First-principles data

Br6 Mg1 Sr2 [C2/m] was studied in LDA (remark: doubtful: it includes the strain energy of another functional's geometry), where its formation energy from the elements equals -2.20 eV per atom. Ga1 In1 Se2 Te2 Zn1 [C2] was studied in PBEsol, where its reciprocal of the direction-averaged inverse hole effective mass equals 0.191 m₀, its G_Hill equals 19.23 GPa, its VRH Young's modulus equals 48.66 GPa, its Poisson's ratio (Voigt–Reuss–Hill average) equals 0.265 and its longitudinal wave speed c_L in a polycrystal equals 3.297 km s⁻¹. monoclinic AlNbO4 (sheared by +1.5% between the [100] and [010] axes) was studied in DD-RSH-CAM, where its calculated band gap equals 6.81 eV. Within SOGGA, Ge2 La2 Mg1 Zn1 [Immm] (keeping the MgZnLa2Sn2 lattice) is found to have a calculated band gap of 0.00 eV.